Simulation summary

- amorphous InGaZnO4, In atom (bonded to 5 O at 2.04 to 2.41 Å), defect-free, quenched sample 2: LAK on r2SCAN geometries (remark: such values missed their lab check, which had only other elements; a learned potential made the glass; the sign means little, as η is near 1) ¹¹⁵In quadrupole coupling C_Q (eQV_zz/h) -200 MHz